[DFT-LDA] orthorhombic CoCu₃ (Cmmm), lattice parameters set to CoPt₃ values (remark: doubtful): magnetocrystalline anisotropy (positive for an easy axis) = 0.019 meV/atom, magnetocrystalline anisotropy per volume (positive for an easy axis) = 0.221 MJ/m³
[DFT (PBEsol)] RhCo4Ni (P3m1) (remark: doubtful): magnetocrystalline anisotropy (positive for an easy axis) = 0.048 meV/atom, magnetocrystalline anisotropy per volume (positive for an easy axis) = 0.700 MJ/m³